Simulation summary

Calculations on a C atom (bonded to 3 H and C; C-C 1.51 Å) of gaseous N,N'-diisopropylacetamidine (HiPr-amd) (isolated molecule) with PBEsol ΔSCF on r2SCAN+rVV10 geometries yield a core-level C 1s binding energy (from the vacuum level, calibrated to one measured line) of 290.75 eV and a core-level C 1s binding-energy shift (relative to C bonded to 4 H in gaseous CH4) of -0.09 eV.

Calculations on tantalum in an interstitial position (Ta<sub>i</sub>) in 4H-CSi (P6<sub>3</sub>mc) (net spin 1 μB at charge +4 and 0 μB at charge +3) with HISS (remark: the same atoms are lower as another defect; an unsure charge correction; such barriers missed their lab check, and real ones can be far lower) yield a classical capture barrier from the configuration-coordinate curves (hole capture at charge +3) of 0.00 eV and a Marcus capture barrier (hole capture at charge +3) of 0.00 eV.

Calculations on an isolated Br⁰–Lu⁰ atom pair (lowest electronic state found, classical scattering by the repulsive part of the potential, by centre-of-mass energy) with scalar-relativistic r2SCAN (remark: not checked against measurements) yield a momentum-transfer cross section (at 100 eV) of 4.91 Å², a momentum-transfer cross section (at 300 eV) of 3.09 Å², a momentum-transfer cross section (at 1000 eV) of 1.72 Å² and a momentum-transfer cross section (at 3000 eV) of 0.963 Å².

With LAK on r2SCAN geometries, we obtain for an O atom (bonded to 2 In and 1 Zn; to 3 In and 1 Zn without the defect; 3.35 Å from the defect) at interstitial H (charge -1; as a hydroxyl; nearest metals Zn at 2.3 Å, Zn at 2.5 Å, In at 2.6 Å, In at 2.6 Å and In at 2.9 Å) in amorphous In-Ga-Zn oxide (In:Ga:Zn = 3:1:2) (remark: such values missed their lab check; a learned potential made the glass; it may ionize in a larger cell; metals trap two of the electrons, and in HSE06 such forms are almost never as stable as charge +1) a quadrupole coupling C_Q of ¹⁷O of 3.77 MHz.